Q: What does rMS-RPBEl give for BaAgInGa2 (Imm2) (remark: doubtful: it includes the strain energy of another functional's geometry)?
A: The formation enthalpy is -0.40 eV/atom.

Task: estimate the rev-vdW-DF2 result for Ti3VSe8 (P-3m1).
Answer: formation enthalpy -1.04 eV/atom